| crystal | symmetry | case | method | remark | result |
|---|---|---|---|---|---|
| AuCa2Sr | P4mm, No. 99 | - | vdW-DF3-opt2 | - | mean density of states in a window of roughly ±0.2 eV centred on EF 0.922 states/eV per atom; average vF 3.403 10⁵ m/s |
| PdSiSr (001) surface | P2_13, No. 198 | 13.0 Å thick film | DFT (LDA) | - | work function φ 3.51 eV |
| B2NiW2 (010) surface | Immm, No. 71 | 6.8 Å thick film | DFT-PBEsol | doubtful | mean density of states in a window of roughly ±0.2 eV centred on EF 0.344 states/eV per atom |
| CdPb3SeTe3 | Cm, No. 8 | - | BEEF-vdW | - | electron effective mass 0.20 m0 |
| AlCuTi2 | Pmmm, No. 47 | - | DFT-PBEsol | - | mean density of states in a window of roughly ±0.4 eV centred on EF 0.892 states/eV per atom |
| Cu3Ga2Pd4 | - | (10-10)-oriented slab, ~7 Å thick, indexed on the ordered crystal's axes, outermost Cu replaced by Zn | DFT (r2SCAN) | - | work function φ 4.56 eV |
| LiNbO2 | P6_3/mmc, No. 194 | Pb_Nb center, substituted fraction x = 1/8 | r²SCAN+rVV10 | - | substitution energy E_sub 7.90 eV |
| BiClTe | P6_3mc, No. 186 | isolated sheet, layer count 2 | rev-vdW-DF2 | - | electron effective mass 0.18 m0 |
| 1T-PtSe2 | - | Rh_Pt center, substituted fraction x = 1/9 | r²SCAN+D3(BJ) | - | cell length a 3.736 Å; lattice parameter c 5.097 Å; ⟨dNN⟩ (dopant site, 6-fold coordination) 2.483 Å; relative change in mean atomic volume -2.281 % |
| cubic perovskite SrFeO3 | Pm-3m | K substituting for Sr, 1 in 8 | N12-SX | doubtful | total magnetization of the cell 28 μ_B |
| MgRh2NiN | P4/mmm | neutral Ni vacancy, 30-atom cell | SOGGA11 | - | mean density of states in a window of roughly ±0.4 eV centred on EF 0.732 states/eV per atom |
| GeO3Sn | P2_1/c, No. 14 | isolated sheet, layer count 2 | vdW-DF3-opt2 | - | directional harmonic mean hole mass ⟨1/mh*⟩⁻¹ 1.120 m0 |
| Mo3TaW8 | C2/m, No. 12 | neutral Ta_Mo center (next to 2 Mo and 6 W), supercell of 36 atoms | r²SCAN+SOC | - | mean density of states in a window of roughly ±0.4 eV centred on EF 0.409 states/eV per atom |
| Te2W | - | Se_Te center in a sheet, x_Se = 4.17% | DFT (r2SCAN) | - | ionization potential 4.89 eV |
| ordered Sc2Si0.5Ge0.5O5 | I-4m2, No. 119 | - | rigid-ion Morse (force field) | - | transverse acoustic velocity vT in polycrystalline form 5.062 km s⁻¹; elastic Debye temperature θD 718.7 K |
| Ca3La3Pd4 | C2, No. 5 | Li_Pd center (site 1 of 3), substituted fraction x = 1/12 | DFT-PBEsol | - | substitution energy E_sub 1.79 eV |